First-principles data

formula; system; functional; remark; result
non-crystalline LaAlO3; reaction Al-O + H2O → Al-OH + H-O of one molecule with one Al-O bond, in the product, attacked Al[4O] on a representative 1.78 Å bond, leaving O[2Al, 1La] at 114° and 122° to the bond; r2SCAN+rVV10; "a learned potential made the glass; other bonds change too"; "Bader atomic charge Q of the attacked aluminum centre 2.48 e; Bader charge q(O) of the leaving atom -1.46 e; net atomic charge of the molecule's O from Bader analysis -1.45 e; partial charge (Bader) on the transferred H 0.61 e"
non-crystalline Al2SiO5; reaction Al-O + HBr → Al-Br + H-O of one molecule with one Al-O bond, in the pristine host without the molecule, for one 1.75 Å bond chosen as representative, with 4 O around the target Al and 3 Al around the leaving O, at 93° and 146° to the bond; r2SCAN+rVV10; a learned potential made the glass; "Bader atomic charge Q of the attacked aluminum centre 2.49 e; Bader charge q(O) of the leaving atom -1.66 e"